LiSc2Pt (space group Fm-3m), scandium-site yttrium (YSc), substitution level 1/16 by SCAN (remark: doubtful: it includes the strain energy of another functional's geometry) -> energy of substitution 0.3 eV